C17H15FO3S (P-1) by r2SCAN+rVV10 => VB1–VB2 splitting 0.17 eV
TaF5 (tantalum(V) fluoride) (Cc) by r2SCAN+rVV10 => VB1–VB2 splitting 0.00 eV
CsMgAlH6 (Imma) by DFT (r2SCAN) => VB1–VB2 splitting 0.00 eV
RhGeTe (P21) by DFT (r2SCAN) => VB1–VB2 splitting 0.32 eV
Li2DyErS4 (P2/m) by DFT (r2SCAN) => VB1–VB2 splitting 0.05 eV
Ra4PbO5 (I4) by DFT (r2SCAN) => VB1–VB2 splitting 0.44 eV
AgPb2Br5 (C2/c) by r2SCAN+rVV10 => VB1–VB2 splitting 0.39 eV
RbLaMgCl6 (P-31c) by r2SCAN+rVV10 => VB1–VB2 splitting 0.00 eV
C19H13BF2N2O2 (Cc) by r2SCAN+rVV10 => VB1–VB2 splitting 0.00 eV
K2HgZnBr6 (R3) by r2SCAN+rVV10 => VB1–VB2 splitting 0.00 eV
C8H4O6U (C2/c) by r2SCAN+rVV10 => VB1–VB2 splitting 0.00 eV
C4H18B2P2 (P21/c) by r2SCAN+rVV10 => VB1–VB2 splitting 0.00 eV